thermal ALD of W on W(110) from WO2Cl2, then H2O, doses: 10 Pa for 2 s then 100 Pa for 10 s, with 5 s purges
functional: a mean-field microkinetic model on RPBE//rev-vdW-DF2 (worse than guessing on published processes)
remark: this model missed its lab check; saturation is unsure, as dense layers rebuild the surface; no growth of W; that may be false, as this functional puts deposition too far uphill
net W atom uptake per ALD cycle at 100 °C: 0.00 atoms/nm²
net W atom uptake per ALD cycle at 200 °C: 0.00 atoms/nm²